formula & system & theory & mean O–Ga distance over 3 neighbors of the defect O atom in a 64-site cell with one k-point [Å] \\
\hline
zinc-blende GaSb & point defect O$_\text{Sb}$, +1 charge state, C_3v configuration & PBEsol at r2SCAN's lattice & 2.021 \\